* Hf2N2Se (space group Immm), on the lattice of Hf2N2S: hybrid DFT (HSE06) calculated energy band gap 2.9 eV
* CoCr₂ (space group Fd3̄m): LDA (VWN) calculated energy band gap 0.0 eV
* Cs2SeI4 (space group I4/mmm), -1.2% biaxial strain in the (001) plane: WC volume 49 A^3/atom
* Co₂LaSi (space group R3̄m): MACE-MPA-0 (machine-learned potential) bulk modulus B0 82 GPa
* Ag₃Au (space group P6₃/mmc): DFT (r2SCAN) crystal density 12.43 g/cc, nearest-neighbor distance averaged over all atoms 2.900 Å, lattice parameter along the a axis 5.808 Å, c lattice constant 4.762 Å, average nearest-neighbor distance at the 12-coordinate Au site 2.909 Å
* ordered Y₂Se₁.₅S₁.₅ (space group Pmc2₁): hybrid DFT (HSE06) E_form -2.2 eV per atom
* Cs₂F₆NaRh (space group Fm3̄m), (001) biaxial strain, ε = +1.5%: r2SCAN50 calculated energy band gap 8.8 eV
* CdH₅K₃ (space group I4/mcm): DFT-PBEsol stiffness matrix element C13 12.16 GPa, stiffness matrix element C33 34.92 GPa, stiffness matrix element C44 15.26 GPa, Poisson's ratio (Voigt–Reuss–Hill average) 0.213, longitudinal sound speed in the polycrystalline material 3.720 km s⁻¹, aggregate shear-wave velocity VS 2.245 km s⁻¹
* Ba₄Se₃Sr₂Te₃ (space group P1̄): DFT (r2SCAN) volume 38 A^3/atom
* AlS₄W (space group Cmmm): DFT (r2SCAN) volume 19 A^3/atom
* MgSe₂Sn (space group R3̄m): DFT-PBEsol stiffness matrix element C33 92.16 GPa, stiffness matrix element C44 39.41 GPa, Poisson's ratio (Voigt–Reuss–Hill average) 0.285, longitudinal sound speed in the polycrystalline material 4.361 km s⁻¹, aggregate shear-wave velocity VS 2.393 km s⁻¹, Debye characteristic temperature from elastic data 276.9 K
* ordered Cd₀.₂₅Zn₀.₇₅Te (space group Pm): HSEsol+SOC calculated minimum vertical band gap 1.536 eV
* ordered In₀.₅Al₀.₅N (space group R3̄m), (112̄0) biaxial strain, ε = +1.6%: DFT (r2SCAN) volume 11 A^3/atom
* Hf₃InZn₂ (space group P4/mmm), under uniaxial strain of +1% in the [001] direction, other dimensions fixed: OFR2 DOS near EF (about ±0.2 eV) 0.742 states/eV per atom
* Al₃NiRh₂ (space group P3̄m1): DFT (LDA) DOS near EF (about ±0.2 eV) 0.608 states/eV per atom
* Mg2GeO4 (space group Imma), at 12 GPa: DFT (r2SCAN) static relative permittivity 7
* BiSbTe2Cl2 (space group Pm): r2SCAN+D3(BJ) (remark: without LO-TO splitting) ω_max(Γ) 189 1/cm
* ordered Si₀.₅Ge₀.₁Sn₀.₄ (space group I4̄m2), 4 GPa: PET-OMat-S (machine-learned potential) min. optical phonon freq. at Γ (imag. as negative) 54.88 1/cm
* NiRu₅ (space group P4/mmm): PET-OMat-S (machine-learned potential) bulk modulus B0 267 GPa
* GeNbTi (space group I4/mmm): DFT (r2SCAN) DOS near EF (about ±0.2 eV) 0.581 states/eV per atom
* Ag2ZnSnS4 (space group I-42m), +1.5% biaxial strain in the (001) plane, other dimensions held: BEEF-vdW calculated energy band gap 0.3 eV
* MgPo (space group F4̄3m): DFT-PBEsol me* 0.08 m_e
* Cl₅Cs₂FKPd (space group Cm): DFT-PBEsol E_form -1.6 eV per atom
* PtS₄Sn (space group P3̄m1): optB88-vdW me* 0.45 m_e